Ba$_{2}$Ge in Pnma was studied in r2SCAN meta-GGA, where its crystal density equals 4.92 g/cm^3, its energy above the convex hull of competing phases equals -66 meV per atom and its cohesive energy (E$_{coh}$) equals 3.29 eV per atom. Within r2SCAN+rVV10, SnAsS in P-1 is found to have a crystal density of 4.59 g/cm^3, an energy above the convex hull of competing phases of 146 meV per atom and a cohesive energy (E$_{coh}$) of 3.40 eV per atom. VSCl in C2/m was studied in r2SCAN meta-GGA, where its crystal density equals 3.10 g/cm^3, its energy above the convex hull of competing phases equals -6 meV per atom and its cohesive energy (E$_{coh}$) equals 4.40 eV per atom. Within r2SCAN meta-GGA, CsCl-type barium monosulfide is found to have a crystal density of 4.91 g/cm^3 and an energy above the convex hull of competing phases of 199 meV per atom. Experimentally, BaS (phase not stated) has a density of 4.25 g/cm³ (cubic).